First-principles data

formula  symmetry  functional  result
cubic Bi13O20  I23  HSE06  size of the largest magnetic moment inside any oxygen atomic sphere 0.20 μ_B
monoclinic Ag(NO3)2  P21/c  HSE06  size of the largest magnetic moment inside any silver atomic sphere 0.52 μ_B